- orthorhombic YBiAlN3 (Imm2, No. 44), at 4 GPa: DFT-PBEsol a 3.218 Å, b-axis length 4.810 Å, unit-cell edge length c 10.00 Å, volumetric mass density 7.872 g/cc, nearest-neighbor distance averaged over all atoms 2.184 Å, ⟨dNN⟩ (Bi site, 6-fold coordination) 2.475 Å
- rhombohedral B5P3As2 (R3m, No. 160), +1% biaxial strain in the (0001) plane: DFT (LDA) cell volume per atom 12.3 Å^3/atom
- trigonal AuCu5Sn6 (P-3m1, No. 164), +0.75% uniaxial strain along [0001]: DFT-r2SCAN average transverse strain -0.186 %
- rhombohedral BaHfPBi (R3m, No. 160): PET-MAD-S 1.6 (machine-learned potential) lowest optical phonon frequency at Γ (imaginary shown as negative) 80.07 1/cm
- cubic FePtNi6 (Fm-3m, No. 225), -4.5% uniaxial strain along [111], other dimensions held: DFT-PBEsol nearest-neighbor distance averaged over all atoms 2.435 Å, minimum first-shell distance around Ni 2.435 Å, maximum distance from Ni to its first-shell neighbors 2.510 Å
- monoclinic KSbSe2 (P2/c, No. 13), -3% biaxial strain in the (100) plane: DFT-PBE a 6.724 Å, b-axis length 6.431 Å, unit-cell edge length c 13.13 Å, volumetric mass density 3.972 g/cc, nearest-neighbor distance averaged over all atoms 2.757 Å, minimum first-shell distance around Sb 2.597 Å
- trigonal In2GaSb3 (P3m1, No. 156): DFT-PBEsol arithmetic mean of the Voigt and Reuss shear moduli 22.74 GPa, Young's modulus E in the Hill approximation 58.37 GPa, elastic modulus C11 78.22 GPa, elastic modulus C12 29.47 GPa, elastic modulus C13 25.73 GPa, elastic modulus C33 86.58 GPa
- tetragonal SrCaHf2O6 (I-42m, No. 121): DFT-PBE effective mass of electrons 0.82 m_0
- tetragonal CaOsO3 (I4/mcm, No. 140), +0.75% uniaxial strain along [110]: PET-MAD-S 1.6 (machine-learned potential) cell volume per atom 11.7 Å^3/atom
- In2Ga3Al3N8 (Pm), Pm order with 60% unlike pairs: DFT-r2SCAN cell volume per atom 12.0 Å^3/atom
- monoclinic TiSi2O6 (C2, No. 5): DFT-PBE a 9.478 Å, b-axis length 5.056 Å, unit-cell edge length c 5.773 Å, volumetric mass density 2.402 g/cc, nearest-neighbor distance averaged over all atoms 1.653 Å, conventional-cell β 91.15 degrees
- β-tetraphosphorus pentasulfide, -0.75% uniaxial strain along [001]: PBE0 theoretical minimum vertical band gap 4.002 eV
- rhombohedral Co4GeSi3 (R3, No. 146), -3.6% biaxial strain in the (10-10) plane: DFT-PBEsol cell volume per atom 10.5 Å^3/atom
- rhombohedral CdTiN2 (R-3m, No. 166): GW (G₀W₀@PBE) theoretical minimum vertical band gap 2.063 eV
- tetragonal PbSi4Ge5 (I-4m2, No. 119), +2% biaxial strain in the (001) plane, other dimensions held: PET-OMAD-S (machine-learned potential) E_strain 8.303 meV atom⁻¹, mean in-plane normal stress in the tension-positive convention 2.749 GPa
- rhombohedral Cd4HgSSe4 (R3m, No. 160), at 2 GPa: DFT-PBE theoretical minimum vertical band gap 0.313 eV
- monoclinic BaPbTi2O6 (Pm, No. 6), -1.5% biaxial strain in the (001) plane: DFT-PBEsol a 3.883 Å, b-axis length 5.543 Å, unit-cell edge length c 5.729 Å, volumetric mass density 7.221 g/cc, nearest-neighbor distance averaged over all atoms 2.028 Å, minimum first-shell distance around Pb 2.487 Å
- trigonal Hg3STe2 (P3m1, No. 156), +1.5% uniaxial strain along [0001], other dimensions held: Stillinger-Weber (force field) lowest optical phonon frequency at Γ (imaginary shown as negative) 32.89 1/cm
- monoclinic Si6C5 (C2/m, No. 12): DFT-PBE theoretical VBM–CBM gap 0.00 eV
- cubic K3MoBr6 (Fm-3m, No. 225): PW91 net spin moment 0.30 μB per atom
- trigonal Mg6SeTe5 (P3m1, No. 156): MACE-MPA-0 (machine-learned potential) heat of formation -0.95 eV atom⁻¹
- tetragonal CdFeTe2 (P-4m2, No. 115): MACE-MPA-0 (machine-learned potential) Debye temperature ΘD from the average sound velocity 167.4 K
- tetragonal Sb2OSe2 (P4/nmm, No. 129), -2% uniaxial strain along [100]: PBE+D4 E_strain 2.516 meV atom⁻¹, uniaxial stress (tension positive) -1.819 GPa
- tiemannite (mercury(II) selenide): DFT-PBEsol a 6.131 Å, volumetric mass density 8.058 g/cc, nearest-neighbor distance averaged over all atoms 2.655 Å, minimum first-shell distance around Hg 2.655 Å, maximum distance from Hg to its first-shell neighbors 2.655 Å; vs experiment: a = 6.074 Å (zinc blende), density = 8.25 g/cm³ (sphalerite)